Simulation summary

PBEsol run on ZrNb3C2N2 (space group P3m1), (11-20)-oriented surface, 4.6 Å film finished: density of states within about 0.2 eV of the Fermi level = 0.730 states/eV per atom
PBEsol run on NaGa4 (space group I4/mmm), (100)-oriented surface, 4.2 Å film (remark: doubtful) finished: density of states within about 0.2 eV of the Fermi level = 0.315 states/eV per atom